Ti3Zn2Sn (space group P4/mmm) (on the lattice of Ti3Zn2Ga) was studied in r2SCAN+SOC, where its electronic DOS in a window of about ±0.2 eV centered on the Fermi energy equals 0.781 states/eV per atom.
Within GGA-PBEsol, Cu2 Ni3 W1 (space group P4/mmm) is found to have a (ρλ)_ab of 8.269 10⁻¹⁶ Ω m², a ρλ along the c-axis of 9.678 10⁻¹⁶ Ω m², a Hill-averaged Poisson ratio of 0.330, a vL (polycrystal) of 5.336 km s⁻¹, a transverse sound velocity vt of the polycrystalline aggregate of 2.689 km s⁻¹ and a θD from elastic constants of 397.0 K.
Within r²SCAN, Pt2RhAl (space group P4/mmm) is found to have an E_form of -0.7 eV/atom.
Within GGA-PBEsol, Te1 Zn1 (space group F-43m) (shear strain of +4.5% between the [001] and [110] directions) is found to have a calculated energy band gap of 1.1 eV. In experiments on unstrained Te1 Zn1 (F-43m), the band gap is 2.28 eV (298 K).
B2 CoFe (space group Pm-3m) (-1% biaxial strain in the (111) plane) was studied in PET-OMat-S (machine-learned potential), where its lowest zone-center optical phonon frequency (negative if imaginary) equals 236.3 cm^-1.
Y2In2Se (space group R-3m) was studied in GGA-PBEsol, where its ρλ along the c-axis equals 30.57 10⁻¹⁶ Ω m², its Hill-averaged Poisson ratio equals 0.275, its vL (polycrystal) equals 4.207 km s⁻¹, its transverse sound velocity vt of the polycrystalline aggregate equals 2.344 km s⁻¹ and its θD from elastic constants equals 266.6 K.
Within BEEF-vdW, Mg1 Na2 Se4 Sn1 (space group I-4) (pressurized to 1 GPa) is found to have a volume per atom of 29 Å³/atom.
Ag1 Lu2 Zr2 (space group I4/mmm) (at the lattice parameters of Sc2Zr2Ag) was studied in r²SCAN (remark: without LO-TO splitting), where its top zone-centre optical mode equals 180 cm^-1.
Within r2SCAN+rVV10, Ge3 Se1 Sn2 Te4 (space group R3m) ((11-20) plane strained biaxially by -2.4%, remaining dimensions unchanged) (remark: without LO-TO splitting) is found to have a top zone-centre optical mode of 181 cm^-1.
Al4 S3 Se3 (space group Cm) (uniaxially strained by +0.5% along [001]) was studied in rVV10, where its lowest zone-center optical phonon frequency (negative if imaginary) equals 51.49 cm^-1.
Within r²SCAN, AlSb2O4Br (space group P4/mmm) is found to have a volume per atom of 15 Å³/atom.
Within HSEsol, Zn4SeSPo2 (space group I-4) is found to have a calculated lowest direct band-gap energy E_dir of 1.298 eV.
Mo1 N3 Ti1 Zr1 (space group Imm2) was studied in HSE, where its volume per atom equals 10 Å³/atom.
corundum-type In2O3 (space group R-3c) (biaxially strained by +1.5% in the (11-20) plane) was studied in GGA-PBEsol (remark: doubtful), where its average high-frequency dielectric constant equals 5.239 and its n∞ (orientational average) equals 2.289. In experiments on unstrained In2O3 (Ia-3), the refractive index is 2.1. In experiments on unstrained In2O3 (bixbyite, Ia-3), the electronic permittivity is 4.6.
MoIrAl (space group Imma) was studied in HSE, where its calculated energy band gap equals 0.0 eV.
K4IClBr2 (space group I-4) (+0.75% biaxial strain in the (001) plane) was studied in HSEsol, where its calculated energy band gap equals 5.0 eV.
L12 Pt3Ag (space group Pm-3m) (ε = +2% along [110], all other strain components zero) was studied in optB88-vdW, where its electronic DOS in a window of about ±0.2 eV centered on the Fermi energy equals 1.000 states/eV per atom, its Fermi-surface average of vF equals 3.890 10⁵ m/s, its energy difference ΔE with respect to the unstrained lattice equals 5.524 meV atom⁻¹ and its σ_uniaxial (tensile > 0) equals 5.103 GPa.
C2 Si1 Ta2 Zr1 (space group P63mc) was studied in GGA-PBEsol, where its volume per atom equals 13 Å³/atom.
TaNb2 (space group Cmcm) was studied in r²SCAN (remark: without LO-TO splitting), where its top zone-centre optical mode equals 202 cm^-1.
Within GGA-PBEsol, Cd3 Hg1 S4 Sn4 (space group Cm) (remark: without LO-TO splitting) is found to have a top zone-centre optical mode of 245 cm^-1.
Within PET-OMat-S (machine-learned potential), Bi3 Ga4 In2 P3 (space group P3m1) is found to have an elastic stiffness c44 of 17.86 GPa, a Hill-averaged Poisson ratio of 0.310, a vL (polycrystal) of 3.399 km s⁻¹, a transverse sound velocity vt of the polycrystalline aggregate of 1.783 km s⁻¹ and a θD from elastic constants of 193.6 K.
As1 C2 Sb1 Sc4 (space group P-6m2) was studied in r²SCAN, where its electronic DOS in a window of about ±0.2 eV centered on the Fermi energy equals 0.276 states/eV per atom.
Within rev-vdW-DF2, Hg4 Mg1 S1 Te4 (space group I-4m2) is found to have a calculated energy band gap of 0.0 eV.
Within GGA-PBEsol, As1 Fr1 N2 (space group Fd-3m) (remark: without LO-TO splitting) is found to have a top zone-centre optical mode of 1060 cm^-1.
Pb3Sn2Se4Te (space group R3m) (+2.25% shear strain between [0001] and [1-100]) was studied in mBEEF, where its calculated energy band gap equals 0.4 eV.
Bi1 Cs2 F6 (space group P-3m1) was studied in SevenNet-0 (machine-learned potential), where its E_form equals -2.5 eV/atom.
Within HSE, HfFeNiSi2 (space group I-4m2) (-2.4% uniaxial strain along [001], other dimensions held) is found to have a lowest zone-center optical phonon frequency (negative if imaginary) of 142.2 cm^-1.
Ba4 F1 I1 N2 (space group R-3m) (at the lattice parameters of Ba4N2FBr) was studied in DFT-LDA, where its calculated energy band gap equals 0.8 eV.
Within PET-MAD-S 1.6 (machine-learned potential), Au2 Mg1 Sc1 (space group P63/mmc) is found to have an elastic stiffness c44 of 19.66 GPa, a Hill-averaged Poisson ratio of 0.342, a vL (polycrystal) of 3.690 km s⁻¹, a transverse sound velocity vt of the polycrystalline aggregate of 1.810 km s⁻¹ and a θD from elastic constants of 225.3 K.
Cu3BiS4 (space group I-42m) was studied in HSE, where its volume per atom equals 20 Å³/atom.
Within PBEsol+SOC, Se2 V1 (space group R3m) is found to have an electronic DOS in a window of about ±0.2 eV centered on the Fermi energy of 0.464 states/eV per atom, a maximum atom-resolved spin moment of 0.836 μ_B and a largest magnitude of the atomic orbital moment μL of 0.003 μ_B.
Cl1 Mg2 N1 (space group P63/mmc) was studied in GGA-PBEsol, where its lowest zone-center optical phonon frequency (negative if imaginary) equals 56.41 cm^-1, its average lattice thermal conductivity at 300 K equals 10.46 W/(m K), its lattice thermal conductivity κ⊥ (normal to c) at 300 K equals 12.79 W/(m K), its lattice thermal conductivity parallel to c (300 K) equals 5.803 W/(m K) and its mean phonon thermal conductivity κph at 300 K, excluding phonon-isotope scattering equals 11.03 W/(m K).